Computed values

AlC₅Fe₂Ti₅ (P4/mmm) / r²SCAN / formation energy: -0.75 eV/atom